[r²SCAN-D4//PBE0-D3(BJ)] gas-phase reaction S(OiPr)2 → SH(OiPr) + Me2CO (remark: not checked against measurements): single-step barrier height in enthalpy at 298 K = 179.5 kJ mol⁻¹
[r²SCAN-D4//ωB97X-D3(BJ)] reaction Zn(NCO)2(g) + e⁻ → Zn(NCO)⁻(g) + NCO(g) (remark: not checked against measurements): thermochemical threshold at 0 K = 2.11 eV